| Formula | Space group | Method | Remark | Formation enthalpy [eV per atom] |
|---|---|---|---|---|
| ordered Mg0.5Cd0.5Co | P4/mmm, tetragonal | MACE-MPA-0 (machine-learned potential) | not the ground state | 0.26 |
| Cu4AlGa3Te8 | P1 | DFT-r2SCAN | doubtful: it includes the strain energy of another functional's geometry | -0.27 |
| ordered Mg0.5Cd0.5Cl | R-3m, rhombohedral | vdW-DF-C09 | - | -1.47 |
| Cd2STe3Zn2 | R3m, rhombohedral | PET-OMat-S (machine-learned potential) | - | -0.45 |